First-principles data

MoOCl4* → MoCl4* + O* on Mo(110) precovered with 10.7 NH/nm², 1.12 nm² cell by harmonic transition-state theory on rev-vdW-DF2 (remark: this method missed its lab check on clean surfaces' barriers; the layer rearranges into a higher form than its reference, and a lower one may exist; may be too fast, as any rise to the separated fragments isn't counted) → decadic logarithm of the forward rate coefficient in s⁻¹ at 200 °C 5.0, decadic logarithm of the forward rate coefficient in s⁻¹ at 300 °C 6.4, decadic logarithm of the forward rate coefficient in s⁻¹ at 400 °C 7.4, log₁₀ of the reaction probability per gas-surface collision at 300 °C, without blocking by the layer 0.0
the reaction CH2NH2* → CHNH2* + H* on W(110) by harmonic transition-state theory on optB88-vdW//rev-vdW-DF2 (remark: the same calculation in rev-vdW-DF2 missed its lab check on barriers) → decadic logarithm of the forward rate coefficient in s⁻¹ at 200 °C 8.0, decadic logarithm of the forward rate coefficient in s⁻¹ at 300 °C 8.9, decadic logarithm of the forward rate coefficient in s⁻¹ at 400 °C 9.5, common logarithm of the rate constant of the back reaction in s⁻¹ per site, at 300 °C and unit coverages 4.9